formula  symmetry  functional  F2 uptake by weight in the first reaction step [%]
zirconium antimonide (Zr5Sb4)  P6_3/mcm, #193  r²SCAN  8.1